Calculated properties

| compound | system | theory | largest lasting moment of a d shell in the paramagnet [μB] | largest instantaneous moment of a d shell [μB] |
|---|---|---|---|---|
| L12-ordered CoPt₃ | Sn_{Co} defect, 1-in-8 replacement | PBEsol+DMFT | 1.780 | 1.983 |